{"formula": "YRuO3", "sg": "Pnma", "case": "(100) surface, 11.6 Å film", "xc": "hybrid DFT (HSE06)", "ionization potential [eV]": 5.07}
{"formula": "Mg2SnSiP4", "sg": "I-4", "case": "(100) surface, 8.7 Å film", "xc": "DFT-PBEsol", "ionization potential [eV]": 4.94}